NiPt3Si4 (I4mm) was studied in revTPSS, where its near-Fermi-level density of states (DOS, window half-width ≈ 0.2 eV) equals 0.182 states/eV per atom.
N2 V1 W1 (Pmn2_1) ((001) plane strained biaxially by +1.5%) was studied in DFT-PBEsol, where its near-Fermi-level density of states (DOS, window half-width ≈ 0.2 eV) equals 0.636 states/eV per atom, its strain energy equals 4.332 meV/atom and its mean in-plane normal stress in the tension-positive convention equals 4.230 GPa.
Within PW91, Ge1 Pt2 Si1 (Pmc2_1) ((001) plane strained biaxially by +1.5%) is found to have a near-Fermi-level density of states (DOS, window half-width ≈ 0.2 eV) of 0.257 states/eV per atom.
N2 S1 Se1 Ti1 (I-4m2) (with the lattice vectors of HfSeN2S) was studied in DFT-PBEsol, where its near-Fermi-level density of states (DOS, window half-width ≈ 0.2 eV) equals 0.705 states/eV per atom.
Within rev-vdW-DF2, ZrTiS2Se2 (P-3m1) is found to have a near-Fermi-level density of states (DOS, window half-width ≈ 0.2 eV) of 0.167 states/eV per atom.
hexagonal close-packed Zr was studied in DFT (LDA), where its near-Fermi-level density of states (DOS, window half-width ≈ 0.2 eV) equals 1.066 states/eV per atom and its mean Fermi velocity ⟨vF⟩ equals 3.204 10⁵ m/s.
Ti2Mo3Ni (Cm) (at 6 GPa) was studied in DFT-PBEsol, where its near-Fermi-level density of states (DOS, window half-width ≈ 0.2 eV) equals 1.118 states/eV per atom.
AuCu3-type ScIn3 was studied in DFT-PBEsol, where its near-Fermi-level density of states (DOS, window half-width ≈ 0.2 eV) equals 0.476 states/eV per atom and its mean Fermi velocity ⟨vF⟩ equals 6.407 10⁵ m/s.
Within DFT (LDA), Hf1 Mo1 S4 (Pm) ((001) plane strained biaxially by +2%) is found to have a near-Fermi-level density of states (DOS, window half-width ≈ 0.2 eV) of 0.574 states/eV per atom.
B1 HfN was studied in PBE+SOC, where its near-Fermi-level density of states (DOS, window half-width ≈ 0.2 eV) equals 0.306 states/eV per atom and its mean Fermi velocity ⟨vF⟩ equals 10.58 10⁵ m/s.
C2 Ti1 V1 W1 (R3m) ((0001) plane strained biaxially by +3.6%, remaining dimensions unchanged) was studied in DFT (LDA), where its near-Fermi-level density of states (DOS, window half-width ≈ 0.2 eV) equals 0.453 states/eV per atom.
Ge1 Pt1 Si1 V1 (Pm) ((001) plane strained biaxially by -3%) was studied in DFT (LDA), where its near-Fermi-level density of states (DOS, window half-width ≈ 0.2 eV) equals 0.635 states/eV per atom.
Within DFT (LDA), CuSnO2 (P4mm) (remark: doubtful: it relaxed to a cell whose proportions differ from the given one's by over 8%) is found to have a near-Fermi-level density of states (DOS, window half-width ≈ 0.2 eV) of 0.468 states/eV per atom and a mean Fermi velocity ⟨vF⟩ of 3.312 10⁵ m/s.
Al2 As1 Sb1 (Cm) was studied in DFT-PBEsol, where its near-Fermi-level density of states (DOS, window half-width ≈ 0.2 eV) equals 0.363 states/eV per atom.
Within PBE+D3, As2 K2 Pb1 Zn1 (P-6m2) (remark: doubtful) is found to have a near-Fermi-level density of states (DOS, window half-width ≈ 0.2 eV) of 0.385 states/eV per atom.
Co3 Cu3 Sb2 (P4mm) was studied in DFT-PBEsol, where its near-Fermi-level density of states (DOS, window half-width ≈ 0.2 eV) equals 0.866 states/eV per atom, its spin polarization around the Fermi energy equals -11.59 % and its maximum spin magnetic moment on a single atom equals 0.917 Bohr magnetons.
Within LDA (VWN), Pt1 Se1 Te1 (P3m1) is found to have a near-Fermi-level density of states (DOS, window half-width ≈ 0.2 eV) of 0.345 states/eV per atom.
Within DFT-r2SCAN, Al2 Cu1 (I4/mmm) is found to have a near-Fermi-level density of states (DOS, window half-width ≈ 0.2 eV) of 0.334 states/eV per atom and a mean Fermi velocity ⟨vF⟩ of 11.77 10⁵ m/s.
Experimentally, Sn (body-centred tetragonal, I41/amd) has a shear modulus of 19 GPa. Experimentally, Sn (β, I41/amd) has a Young's modulus of 50 GPa (298 K). simple cubic Sn was studied in DFT (LDA), where its near-Fermi-level density of states (DOS, window half-width ≈ 0.2 eV) equals 0.528 states/eV per atom, its mean Fermi velocity ⟨vF⟩ equals 13.81 10⁵ m/s, its polycrystalline shear modulus in the Voigt-Reuss-Hill approximation equals 17.57 GPa, its E_Hill equals 47.77 GPa, its elastic tensor component C11 equals 125.8 GPa and its elastic tensor component C12 equals 22.12 GPa.
Within SCAN, ErGa2 (P6/mmm) (+1% biaxial strain in the (10-10) plane) is found to have a near-Fermi-level density of states (DOS, window half-width ≈ 0.2 eV) of 0.809 states/eV per atom, a mean Fermi velocity ⟨vF⟩ of 3.587 10⁵ m/s, a spin polarization around the Fermi energy of -55.96 % and a maximum spin magnetic moment on a single atom of 2.977 Bohr magnetons.
Fe4 Pb1 Si3 (R3) (with the lattice vectors of Fe4GeSi3) was studied in DFT-PBE, where its near-Fermi-level density of states (DOS, window half-width ≈ 0.2 eV) equals 0.883 states/eV per atom.
Within AM05, a sheet of VOCl is found to have a near-Fermi-level density of states (DOS, window half-width ≈ 0.2 eV) of 0.868 states/eV per atom, a spin polarization around the Fermi energy of 99.98 % and a maximum spin magnetic moment on a single atom of 1.894 Bohr magnetons.
S2 Sn1 (Fm-3m) was studied in RPBE, where its near-Fermi-level density of states (DOS, window half-width ≈ 0.2 eV) equals 0.864 states/eV per atom.
Within revPBE, Ni4N (Pm-3m) is found to have a near-Fermi-level density of states (DOS, window half-width ≈ 0.2 eV) of 1.621 states/eV per atom, a spin polarization around the Fermi energy of -63.01 % and a maximum spin magnetic moment on a single atom of 0.728 Bohr magnetons.
Co1 Ti1 (Pm-3m) was studied in RPBE, where its near-Fermi-level density of states (DOS, window half-width ≈ 0.2 eV) equals 0.826 states/eV per atom, its mean Fermi velocity ⟨vF⟩ equals 3.561 10⁵ m/s, its spin polarization around the Fermi energy equals 56.03 % and its maximum spin magnetic moment on a single atom equals 1.023 Bohr magnetons.
Pb1 Pt6 Si2 (P-62m) was studied in DFT-r2SCAN, where its near-Fermi-level density of states (DOS, window half-width ≈ 0.2 eV) equals 0.204 states/eV per atom.
LaBiTi2O6 (P4/mmm) was studied in DFT-PBE, where its near-Fermi-level density of states (DOS, window half-width ≈ 0.2 eV) equals 0.598 states/eV per atom.
In (Pm-3m) was studied in DFT-PBE, where its near-Fermi-level density of states (DOS, window half-width ≈ 0.2 eV) equals 0.560 states/eV per atom, its mean Fermi velocity ⟨vF⟩ equals 13.11 10⁵ m/s, its elastic tensor component C11 equals 67.90 GPa, its elastic tensor component C12 equals 12.72 GPa and its elastic tensor component C44 equals -5.60 GPa.
Bi1 Ga1 In1 Sb1 (R3m) was studied in DFT-PBE, where its near-Fermi-level density of states (DOS, window half-width ≈ 0.2 eV) equals 0.097 states/eV per atom.
Within rVV10, B1 C1 Fe1 Sc1 (P4mm) is found to have a near-Fermi-level density of states (DOS, window half-width ≈ 0.2 eV) of 0.556 states/eV per atom, a spin polarization around the Fermi energy of -45.80 % and a maximum spin magnetic moment on a single atom of 1.374 Bohr magnetons.
Mo1 Ta1 (R-3m) ((0001) plane strained biaxially by +4.5%, remaining dimensions unchanged) was studied in rev-vdW-DF2, where its near-Fermi-level density of states (DOS, window half-width ≈ 0.2 eV) equals 0.883 states/eV per atom, its strain energy equals 94.68 meV/atom and its mean in-plane normal stress in the tension-positive convention equals 18.28 GPa.
Cu1 In1 O6 V2 (P4/mmm) was studied in DFT-PBEsol, where its near-Fermi-level density of states (DOS, window half-width ≈ 0.2 eV) equals 0.400 states/eV per atom and its spin polarization around the Fermi energy equals -1.55 %.